DFT results

trigonal tellurium in P3_121, palladium interstitial defect by DFT-HSE06 => distance from the Pd atom to its nearest neighbour, Te (charge +2) 2.54 Å, distance from the Pd atom to its nearest neighbour, Te (charge 0) 2.66 Å